Calculated properties

When the gas-phase reaction CH3N(CH3)CH2CHCH2 → HN(CH3)2 + CH2CCH2 is calculated with PBE0-D3(BJ) (remark: not checked against measurements), the reaction enthalpy at 298 K is 122.1 kJ/mol and the entropy change of the reaction at 298 K and 1 bar is 162 J/(mol K). When the gas-phase reaction Al(N(CH3)2)2(dmap) → Al(CH3N(CH3)CH2CH(CH2)O)(N(CH3)2) + HN(CH3)2 (dmap: 1-dimethylamino-2-propoxide) is calculated with rev-vdW-DF2//PBE0-D3(BJ) (remark: not checked against measurements), the reaction enthalpy at 298 K is 195.5 kJ/mol. When the gas-phase reaction Al(CH3CH(CH2)CH3)3 → AlH(CH3CH(CH2)CH3)2 + CH3C(CH2)CH3 is calculated with ωB97M-V//PBE0-D3(BJ) (remark: this method missed its lab check), the reaction enthalpy at 298 K is 107.8 kJ/mol. We ran r2SCAN-D4//ωB97X-D3(BJ) on the ligand redistribution TaI5(g) + AlCl3(g) → TaClI4(g) + AlCl2I(g) (remark: not checked against measurements) and found that its enthalpy of reaction at 298 K is -6.8 kJ/mol. We ran CCSD(T)//PBE0-D3(BJ) on the gas-phase reaction AlFI2 → AlI2 + F (remark: not checked against measurements) and found that its reaction enthalpy at 298 K is 629.0 kJ/mol. When the gas-phase reaction RhCp(CO)2 → Rh(CO)2 + Cp is calculated with ωB97M(2)//PBE0-D3(BJ) (remark: not checked against measurements; far from the other functionals), the reaction enthalpy at 298 K is 412.8 kJ/mol. When the gas-phase reaction cyclo[CH2CHCHCH2CHCHCHCH] → cyclo[CCCH2CHCHCH2CHCH] + H2 is calculated with optB88-vdW//PBE0-D3(BJ) (remark: not checked against measurements), the reaction enthalpy at 298 K is 205.8 kJ/mol. We ran ωB97M(2)//PBE0-D3(BJ) on the gas-phase reaction Rh(iPr-amd)(chd) + NH3 → Rh(NH2)(chd) + HiPr-amd (chd: 1,3-cyclohexadiene, iPr-amd: N,N'-diisopropylacetamidinato) (remark: not checked against measurements) and found that its reaction enthalpy at 298 K is 123.0 kJ/mol.